| Formula | Space group | Case | Theory | Remark | Result | experiment |
|---|---|---|---|---|---|---|
| SnCuRh₂ | P4/mmm, no. 123 | - | r²SCAN | doubtful: two programs disagree under PBEsol | density 11.00 g/cm³ | - |
| Cu₃Ir | P-6m2, no. 187 | - | r²SCAN | - | density 12.75 g/cm³; mean distance to the nearest neighbour 2.547 Å; lattice constant a 2.617 Å; lattice constant c 8.407 Å; mean distance from the Ir site to its 12 nearest neighbours 2.636 Å | - |
| SnZnLi₂SeTe₃ | Cm, no. 8 | - | r²SCAN | - | density 4.660 g/cm³; mean distance to the nearest neighbour 2.577 Å; lattice constant a 8.494 Å; lattice constant b 8.666 Å; lattice constant c 7.654 Å; β of the conventional cell 123.4 ° | - |
| Rb₃ClBr₂ | P-3m1, no. 164 | - | HSE | - | density 3.087 g/cm³; mean distance to the nearest neighbour 3.418 Å; lattice constant a 4.855 Å; lattice constant c 11.90 Å; mean distance from the Rb site to its 6 nearest neighbours 3.435 Å | - |
| RhKO₂ | Fd-3m, no. 227 | - | r²SCAN | - | density 5.840 g/cm³; mean distance to the nearest neighbour 2.221 Å; lattice constant a 9.251 Å; mean distance from the K site to its 6 nearest neighbours 2.568 Å | - |
| Sr₅Te₃SSe | Cm, no. 8 | - | GGA-PBEsol | - | density 4.723 g/cm³; mean distance to the nearest neighbour 3.135 Å; lattice constant a 15.07 Å; lattice constant b 4.504 Å; lattice constant c 11.09 Å; β of the conventional cell 119.5 ° | - |
| Zr₂PbCaO₆ | Imm2, no. 44 | - | HSE | - | density 6.448 g/cm³; mean distance to the nearest neighbour 2.162 Å; lattice constant a 5.808 Å; lattice constant b 8.086 Å; lattice constant c 5.766 Å; mean distance from Zr to its 6 nearest neighbours 2.096 Å | - |
| GaFe₂Y₂ | Immm, no. 71 | - | r²SCAN | - | density 6.051 g/cm³; mean distance to the nearest neighbour 2.682 Å; lattice constant a 4.183 Å; lattice constant b 5.338 Å; lattice constant c 8.830 Å; mean distance from the Fe site to its 10 nearest neighbours 2.846 Å | - |
| Sc2ZnHfO6 | R3 | - | r²SCAN | - | density 6.124 g/cm³; mean distance to the nearest neighbour 2.035 Å; lattice constant a 5.318 Å; lattice constant c 14.27 Å; mean distance from the Hf site to its 6 nearest neighbours 2.094 Å | - |
| HgSbP | R3m, no. 160 | - | GGA-PBEsol | - | density 7.878 g/cm³; lattice constant a 3.752 Å; mean distance from the Sb site to its 3 nearest neighbours 2.618 Å | - |
| Al₂Ga₄PSb₅ | P3m1, no. 156 | - | r²SCAN | - | density 4.875 g/cm³; mean distance to the nearest neighbour 2.583 Å; lattice constant a 4.274 Å; lattice constant c 20.94 Å; mean distance from the P site to its 4 nearest neighbours 2.506 Å | - |
| Na2YScTe4 | P2/m | - | HSE | - | density 4.723 g/cm³; mean distance to the nearest neighbour 3.046 Å; lattice constant a 7.483 Å; lattice constant b 4.319 Å; lattice constant c 7.912 Å; β of the conventional cell 108.4 ° | - |
| In2AlSb3 | C2221 | - | r²SCAN | - | density 5.197 g/cm³; mean distance to the nearest neighbour 2.733 Å; lattice constant a 6.428 Å; lattice constant b 19.25 Å; lattice constant c 6.423 Å; mean distance from the Sb site to its 4 nearest neighbours 2.783 Å | - |
| Mg2Si | Fm-3m | +3% biaxial strain in the (110) plane | HSE | - | density 1.908 g/cm³; mean distance to the nearest neighbour 2.756 Å; shortest distance from Si to its first shell of neighbours 2.756 Å; longest distance from Si to its first shell of neighbours 2.822 Å; strain normal to the (110) plane -1.146 % | unstrained Mg2Si (antifluorite, Fm-3m): density = 2 g/cm³ |
| YRbSSe | R3m, no. 160 | - | r²SCAN | - | density 4.086 g/cm³; mean distance to the nearest neighbour 2.952 Å; lattice constant a 4.142 Å; lattice constant c 23.42 Å; mean distance from the Rb site to its 6 nearest neighbours 3.379 Å | - |
| quaternary Heusler SnNiCoMn | F-43m, no. 216 | (001) plane strained biaxially by -0.5% | r²SCAN | - | density 8.827 g/cm³; mean distance to the nearest neighbour 2.611 Å; shortest distance from Mn to its first shell of neighbours 2.611 Å; longest distance from Mn to its first shell of neighbours 2.611 Å; strain normal to the (001) plane 0.599 % | - |